Simulation summary

formula, symmetry, system, method, result
AlB2-type NbB2, P6/mmm, +2.4% shear strain between [11-20] and [0001], DFT (PBEsol), N(E) within ~0.2 eV of EF 0.333 states/eV per atom; mean carrier speed at the Fermi energy 8.310 10⁵ m/s; E(ε) − E(0) 3.987 meV/atom; stress in shear 5.778 GPa
HgInPTe, R3m, -, r2SCAN+SOC, N(E) within ~0.2 eV of EF 0.018 states/eV per atom
NbIrCo, "P63/mmc, hexagonal", -, DFT (PBEsol), N(E) within ~0.2 eV of EF 0.772 states/eV per atom
HfTiLi2, P4mm, on the lattice of HfTiAg2, DFT (PBEsol), N(E) within ~0.2 eV of EF 0.837 states/eV per atom; mean carrier speed at the Fermi energy 3.093 10⁵ m/s; directionally averaged bare plasma frequency 3.703 eV; in-plane Drude plasma frequency 3.908 eV; Drude plasma frequency for light polarized along c 3.255 eV; ρ × λ (directional average) 12.74 10⁻¹⁶ Ω m²
Hf3CN2, "Immm, orthorhombic", keeping the Hf3BN2 lattice, DFT (r2SCAN), N(E) within ~0.2 eV of EF 0.253 states/eV per atom
MgVCl6, "R-3, rhombohedral", -, DFT (PBEsol), N(E) within ~0.2 eV of EF 0.660 states/eV per atom; spin polarisation in the vicinity of the Fermi level 100 %; G_Hill 21.41 GPa; E_Hill 51.71 GPa; elastic stiffness coefficient c11 51.89 GPa; elastic stiffness coefficient c12 9.47 GPa
HfMnAuRh, "F-43m, cubic", -, DFT (r2SCAN), N(E) within ~0.2 eV of EF 0.569 states/eV per atom; mean carrier speed at the Fermi energy 6.108 10⁵ m/s; spin polarisation in the vicinity of the Fermi level -13.34 %; largest atomic spin magnetic moment 4.287 Bohr magnetons
Sc2ZrGa, "Pmmm, orthorhombic", -, DFT (LDA), N(E) within ~0.2 eV of EF 1.232 states/eV per atom; mean carrier speed at the Fermi energy 2.417 10⁵ m/s
Ba2Rh2Si3Ge3, "C2, monoclinic", uniaxial [001] strain of -0.75%, hybrid DFT (HSE06), "N(E) within ~0.2 eV of EF 0.348 states/eV per atom; E(ε) − E(0) 0.417 meV/atom; uniaxial stress (+ tensile, − compressive) -0.878 GPa"
VW2N3, "R32, rhombohedral", -, MS-PBEl, N(E) within ~0.2 eV of EF 0.514 states/eV per atom
A15 Mo3Ga, "Pm-3n, cubic", -, DFT (PBEsol), N(E) within ~0.2 eV of EF 0.443 states/eV per atom; G_Hill 127.8 GPa; E_Hill 327.6 GPa; elastic stiffness coefficient c11 463.7 GPa; elastic stiffness coefficient c12 143.2 GPa; elastic stiffness coefficient c44 109.8 GPa
ZrCu2Ga, "P63/mmc, hexagonal", -, DFT (PBEsol), N(E) within ~0.2 eV of EF 0.433 states/eV per atom; G_Hill 65.45 GPa; E_Hill 170.5 GPa; elastic stiffness coefficient c11 232.4 GPa; elastic stiffness coefficient c12 109.0 GPa; elastic stiffness coefficient c13 95.63 GPa
ScPd2Al3, "P6/mmm, hexagonal", -, AM05, N(E) within ~0.2 eV of EF 0.435 states/eV per atom
Ru2Pt, "P63/mmc, hexagonal", -, r2SCAN+SOC, N(E) within ~0.2 eV of EF 1.105 states/eV per atom
Ir5Pt, "Cmmm, orthorhombic", (001) plane strained biaxially by +2%, hybrid DFT (HSE06), N(E) within ~0.2 eV of EF 0.831 states/eV per atom; E(ε) − E(0) 20.91 meV/atom; mean biaxial stress (tension positive) 11.30 GPa
Cu2In, C2/c, -1.2% biaxial strain in the (010) plane, DFT (PBEsol), N(E) within ~0.2 eV of EF 0.284 states/eV per atom; E(ε) − E(0) 2.393 meV/atom; mean biaxial stress (tension positive) -2.146 GPa
ReRh2, Cmcm, at 2.5 GPa, r2SCAN+SOC, N(E) within ~0.2 eV of EF 0.609 states/eV per atom
Mg2NiIr, "Fm-3m, cubic", -, revTPSS, N(E) within ~0.2 eV of EF 0.406 states/eV per atom; mean carrier speed at the Fermi energy 6.438 10⁵ m/s
TiRhAl5, "P4/mmm, tetragonal", -, SCAN, N(E) within ~0.2 eV of EF 0.361 states/eV per atom
Ti3Rh2NiGaAl2, "Amm2, orthorhombic", -, DFT (r2SCAN), N(E) within ~0.2 eV of EF 0.321 states/eV per atom
W3C2, "R-3c, rhombohedral", -, DFT (r2SCAN), N(E) within ~0.2 eV of EF 0.580 states/eV per atom
TiAl2Si, "I-4m2, tetragonal", keeping the ZrAl2Si lattice, DFT (PBEsol), N(E) within ~0.2 eV of EF 0.309 states/eV per atom; mean carrier speed at the Fermi energy 2.874 10⁵ m/s; in-plane Drude plasma frequency 2.418 eV; ab-plane ρ × λ 30.01 10⁻¹⁶ Ω m²
B20 PtAl, P213, -, optB88-vdW, N(E) within ~0.2 eV of EF 0.223 states/eV per atom
NbZr2TiN4, Pmm2, -, GAM, N(E) within ~0.2 eV of EF 0.413 states/eV per atom
NbCuZn2, "P4/mmm, tetragonal", -, r2SCAN+SOC, N(E) within ~0.2 eV of EF 0.371 states/eV per atom; mean carrier speed at the Fermi energy 6.664 10⁵ m/s
BAl2PAs2, Immm, -, vdW-DF3-opt2, N(E) within ~0.2 eV of EF 0.396 states/eV per atom
Sn2Ge3C, P3m1, -, DFT (PBEsol), N(E) within ~0.2 eV of EF 0.148 states/eV per atom; G_Hill 37.29 GPa; E_Hill 94.84 GPa; elastic stiffness coefficient c11 118.2 GPa; elastic stiffness coefficient c12 46.46 GPa; elastic stiffness coefficient c13 35.84 GPa
Ca2IrInN, "P4/mmm, tetragonal", -, DFT (r2SCAN), N(E) within ~0.2 eV of EF 0.474 states/eV per atom
AuSnAs, P3m1, -, hybrid DFT (HSE06), N(E) within ~0.2 eV of EF 0.418 states/eV per atom
Sr2Cr2OS2F2, "I4/mmm, tetragonal", 12 GPa, DFT (PBEsol), N(E) within ~0.2 eV of EF 0.440 states/eV per atom; spin polarisation in the vicinity of the Fermi level 27.15 %; largest atomic spin magnetic moment 0.979 Bohr magnetons
ZnLa2, C2/c, -, optB88-vdW, N(E) within ~0.2 eV of EF 1.139 states/eV per atom
La2AlSi, "Amm2, orthorhombic", -, hybrid DFT (HSE06), N(E) within ~0.2 eV of EF 0.717 states/eV per atom; mean carrier speed at the Fermi energy 3.304 10⁵ m/s; G_Hill 34.39 GPa; E_Hill 86.15 GPa; Poisson's ratio (Hill) 0.253; polycrystalline longitudinal sound velocity 4.549 km/s